Simulation summary

| formula | symmetry | case | functional | change in net spin moment caused by a single vacancy [μ_B] |
|---|---|---|---|---|
| CdAu<sub>2</sub>Zr | Fm-3m | neutral vacant Zr site (VZr) | r2SCAN | 0.00 |
| BiSn<sub>2</sub>Zn<sub>2</sub>P<sub>3</sub> | C2 | neutral vacant Zn site (VZn) | r²SCAN+rVV10 | 0.00 |
| IrLa<sub>2</sub>O<sub>6</sub> | P2<sub>1</sub>2<sub>1</sub>2<sub>1</sub> | neutral vacant O site (VO) | r2SCAN | 0.00 |
| SnGaNi | F-43m | neutral vacant Ni site (VNi) | r2SCAN | 0.00 |